{"compound": "Fe2Co3Ga", "space_group": "P-3m1", "system": "+1% biaxial strain in the (0001) plane", "method": "PBEsol", "ε_⊥ (normal to the (0001) plane) [%]": -0.528}
{"compound": "MnFe₄Pd₂Ni", "space_group": "P4/mmm, No. 123", "system": "uniaxial strain ∥ [100]: +2.4%, transverse dimensions constant", "method": "TPSS", "total magnetic moment per atom [μB/atom]": 2.04}
{"compound": "TiPt₃Li₂", "space_group": "Cmmm, No. 65", "method": "PBEsol", "lowest zone-centre optic mode frequency (negative when imaginary) [1/cm]": 82.80}
{"compound": "MnPtCo4", "space_group": "Cmmm", "method": "r²SCAN", "heat of formation [eV/atom]": -0.16}
{"compound": "SrCuSe₂", "space_group": "P4/mmm, No. 123", "method": "TPSS", "remark": "doubtful: it includes the strain energy of another functional's geometry", "heat of formation [eV/atom]": -1.01}
{"compound": "Pb₅HgSe₆", "space_group": "C2/m, No. 12", "system": "under biaxial strain of -0.75% in the (001) plane", "method": "HSE06", "lattice constant a [Å]": 7.436, "unit-cell edge length b [Å]": 12.77, "c [Å]": 7.584, "volumetric mass density [g/cm³]": 8.374, "mean nearest-neighbor separation [Å]": 2.948, "shortest Pb–X distance (X in the first shell) [Å]": 2.978}
{"compound": "MnFeCo3Ni2Pd", "space_group": "C2/m", "method": "PBEsol", "total magnetic moment per atom [μB/atom]": 1.47}
{"compound": "Zr₂TiS₂Se₄", "space_group": "P3m1, No. 156", "method": "rVV10", "mean atomic volume [Å³/atom]": 23.9}
{"compound": "LuCl₃", "space_group": "Pmmn, No. 59", "method": "optPBE-vdW", "optical absorption threshold at 10 per micron [eV]": 4.343, "reflectivity at 589 nm [%]": 10.58, "real refractive index (589 nm)": 1.964, "589 nm extinction coefficient": 0.000, "real refractive index (193 nm)": 2.146, "193 nm extinction coefficient": 0.595}
{"compound": "HfTi₂Cr₂N₅", "space_group": "R3m, No. 160", "method": "PBEsol+DMFT", "largest persistent d-electron local moment in the paramagnet [μB]": 2.615, "maximum equal-time d-shell moment [μB]": 2.908}
{"compound": "C₁₂H₁₂N₂Te₂", "space_group": "P1̄, No. 2", "system": "external pressure of 3 GPa", "method": "r²SCAN+D3(BJ)", "remark": "doubtful: the cell isn't fully relaxed", "effective mass of electrons [m_e]": 0.86}
{"compound": "ThZrTiO6", "space_group": "Cm", "system": "-0.8% uniaxial strain along [100]", "method": "HSE06", "lattice constant a [Å]": 10.18, "unit-cell edge length b [Å]": 3.895, "c [Å]": 7.129, "volumetric mass density [g/cm³]": 6.298, "mean nearest-neighbor separation [Å]": 1.990, "shortest Th–X distance (X in the first shell) [Å]": 2.305}